Task: estimate the r²SCAN result for Ag₃RhF₆ (silver rhodium fluoride) (C2/m).
Answer: DOS effective mass m_d* of the conduction band 0.60 m₀, CB effective density of states at 300 K 1.2e+19 cm⁻³, energy offset of the second conduction band from the first 1.53 eV, hole effective mass 4.8 m₀, m_dh* 7.0 m₀ and valence band effective density of states N_v at 300 K 4.7e+20 cm⁻³

Task: estimate the r2SCAN+rVV10 result for Fr₂NaAs (francium sodium arsenide) (P6₃/mmc).
Answer: DOS effective mass m_d* of the conduction band 0.11 m₀, CB effective density of states at 300 K 8.6e+17 cm⁻³, energy offset of the second conduction band from the first 1.31 eV, hole effective mass 2.7 m₀, m_dh* 6.8 m₀ and valence band effective density of states N_v at 300 K 4.5e+20 cm⁻³

Task: estimate the r²SCAN result for InCrO4Cl (C2/m).
Answer: DOS effective mass m_d* of the conduction band 4.1 m₀, CB effective density of states at 300 K 2.1e+20 cm⁻³, energy offset of the second conduction band from the first 0.34 eV, hole effective mass 3.5 m₀, m_dh* 4.7 m₀ and valence band effective density of states N_v at 300 K 2.6e+20 cm⁻³

Task: estimate the r²SCAN result for B₂SeS₂ (I4₁md).
Answer: DOS effective mass m_d* of the conduction band 0.56 m₀, CB effective density of states at 300 K 1.1e+19 cm⁻³, energy offset of the second conduction band from the first 0.27 eV, hole effective mass 0.86 m₀, m_dh* 1.5 m₀ and valence band effective density of states N_v at 300 K 4.7e+19 cm⁻³